formula; space group; system; method; result
orthorhombic SnCdSe2; Pmmn; with the lattice vectors of SnZnSe2; DFT-r2SCAN; "reflectance at 589 nm 43.64 %; refractive index at 589 nm 3.950; refractive index at 193 nm 1.661; optical extinction coefficient at a wavelength of 193 nm 2.106"
cubic Mg2AlNbO6; Fm-3m; -; G0W0+BSE; "reflectance at 589 nm 12.87 %; refractive index at 589 nm 2.119"
cubic BaNbO3; -; -; DFT-r2SCAN; "reflectance at 589 nm 41.29 %; refractive index at 589 nm 0.264; optical extinction coefficient at a wavelength of 589 nm 0.449; refractive index at 193 nm 1.205; optical extinction coefficient at a wavelength of 193 nm 0.926"
tetragonal LuAgF4; P4/mmm; -; HSE06+BSE; "reflectance at 589 nm 6.087 %; refractive index at 589 nm 1.655"
orthorhombic B5N3As2; Imm2; -; DFT-PBEsol; "reflectance at 589 nm 23.64 %; optical extinction coefficient at a wavelength of 589 nm 0.265; refractive index at 193 nm 3.235; optical extinction coefficient at a wavelength of 193 nm 1.877"
orthorhombic Sr2MgSe3; Immm; -; HSE06+BSE; "reflectance at 589 nm 20.58 %; refractive index at 589 nm 2.661"